DFT results

* tetragonal HfMoN (No. 129): hybrid DFT (HSE06) calculated band gap 0.00 eV
* cubic Ru4HfSi3 (No. 229): DFT (PBEsol) transverse speed of sound in a polycrystal 3.364 km/s, elastic Debye temperature 472.4 K
* Lu2Hf2O5Se2 (I4/mmm): r2SCAN+D3(BJ) volume 16.6 Å³/atom
* hexagonal Hf3ZrNb2N6 (No. 187): MACE-MPA-0 (machine-learned potential) (remark: without LO-TO splitting) top optical phonon 613 cm-1
* paramontroseite VO2 (No. 62), biaxially strained by -1% in the (001) plane: DFT (r2SCAN) lowest optical phonon at the zone centre (negative if imaginary) 74.08 cm⁻¹
* rhombohedral Ti2CGe (No. 160): DFT (PBEsol) phonon-limited resistivity at 300 K 16.3 μΩ cm; vs measured: Ti2CGe (MAX phase): resistivity 30 μΩ cm (300 K, residual resistivity ratio 3.2)
* Cr3Si-type Nb3Pt: SG4 energy of formation -0.43 eV/atom
* MgZnO2 (Pmmn), +0.75% biaxial strain in the (100) plane: WC calculated band gap 2.33 eV; vs measured: Mg0.5Zn0.5O (alloy): band gap 4.5 eV (film)
* Fe3CoSn8 (P422): BEEF-vdW (remark: not the ground state) volume 19.5 Å³/atom
* tetragonal MgMnNi4Au2N2 (No. 139): MACE-MPA-0 (machine-learned potential) (remark: not the ground state) transverse speed of sound in a polycrystal 2.461 km/s, elastic Debye temperature 358.1 K
* Ti2Ru3RhAl2 (P4/mmm): DFT (PBEsol) energy of formation -0.84 eV/atom
* PdIr7Si4 (I-42m): DFT (PBEsol) volume 14.6 Å³/atom
* cubic TiTaWGa (No. 216): hybrid DFT (HSE06) lowest optical phonon at the zone centre (negative if imaginary) 155.6 cm⁻¹
* Al2B2AsP3 (Pm): DFT (r2SCAN) hole mass (harmonic mean over directions) 0.417 m_e, highest zone-centre vibration of the computed cell 691.2 cm⁻¹, energy of mixing from AlBP2 and AlBAs2 in the Pmn21 structure -16.09 meV/atom
* monoclinic NaTaOCl4 (No. 5): DD-RSH-CAM calculated smallest direct gap 5.317 eV
* orthorhombic PtNO2F6 (No. 65): rev-vdW-DF2 (remark: doubtful: it includes the strain energy of another functional's geometry) energy of formation -1.01 eV/atom
* Mo4WRu3 (P4/mmm), on the lattice of Ti4WRu3: DFT (r2SCAN) mean distance to the nearest neighbour 2.662 Å, mean distance from the Mo site to its first shell of neighbours 2.792 Å
* orthorhombic Pb2HgZnTe4 (No. 25): PET-OMAD-S (machine-learned potential) (remark: doubtful: it relaxed to a cell whose proportions differ from the given one's by over 8%) lowest optical phonon at the zone centre (negative if imaginary) 15.34 cm⁻¹
* trigonal LaScCN2O2 (No. 156): DFT (r2SCAN) lowest optical phonon at the zone centre (negative if imaginary) 124.5 cm⁻¹
* tetragonal Ti2VB2 (No. 127): DFT (PBEsol) volume 10.8 Å³/atom
* orthorhombic FrLiHgTeSe (No. 20): PET-MAD-S 1.6 (machine-learned potential) bulk modulus 22 GPa
* monoclinic La4S2TeSeH4 (No. 12): DFT (PBEsol) mean electronic relative permittivity 8.571, long-wavelength refractive index (mean over directions) 2.928
* tetragonal Al2NP (No. 115): r2SCAN+D3(BJ) hole mass (harmonic mean over directions) 0.485 m_e
* rhombohedral Ga2Al2BAs5 (No. 160): DFT (PBEsol) shear modulus (Hill average) 44.03 GPa, Young's modulus (Hill average) 110.9 GPa, elastic constant C11 136.0 GPa, elastic constant C12 47.82 GPa, elastic constant C13 39.69 GPa, elastic constant C33 167.8 GPa
* monoclinic Cd2ZnHgTe4 (No. 6): DFT (r2SCAN) hole mass (harmonic mean over directions) 0.183 m_e, highest zone-centre vibration of the computed cell 168.1 cm⁻¹, energy of mixing from CdHgTe2 and CdZnTe2 in the Pmc21 structure 5.956 meV/atom
* rhombohedral Pb3SnSe3Te (No. 160): HSEsol calculated smallest direct gap 0.392 eV
* CuIn3P2Te2 (P-4m2): PET-OMat-S+D3(BJ) (machine-learned potential) shear modulus (Hill average) 22.97 GPa, Young's modulus (Hill average) 60.62 GPa, elastic constant C11 89.44 GPa, elastic constant C12 31.74 GPa, elastic constant C13 46.60 GPa, elastic constant C33 75.75 GPa
* orthorhombic BaAgAuTe2 (No. 67): DFT (PBEsol) calculated smallest direct gap 0.575 eV
* tetragonal Mo5Ru3 (No. 123): TASK density of states within about 0.2 eV of the Fermi level 1.109 states/eV per atom
* CaNiAg4 (P-6m2): DFT (LDA) (remark: doubtful: it includes the strain energy of another functional's geometry) energy of formation -0.05 eV/atom
* Pb4CdS3Se2 (I4mm): PET-MAD-S 1.6 (machine-learned potential) (remark: without LO-TO splitting) top optical phonon 223 cm-1
* tetragonal CaNiC (No. 131), using the CaNiN cell parameters: DFT (r2SCAN) lowest optical phonon at the zone centre (negative if imaginary) 91.62 cm⁻¹